Simulation summary

Ca4MgSi2N6 in Fddd, point defect Li(Mg), at the chemical potential limit most favorable to the defect; r2SCAN with HSE06 band edges (remark: further charges may be stable); formation energy E_f of the defect with charge 0 for a Fermi level at the top of the valence band 1.41 eV; formation energy E_f of the defect with charge -1 for a Fermi level at the top of the valence band 2.00 eV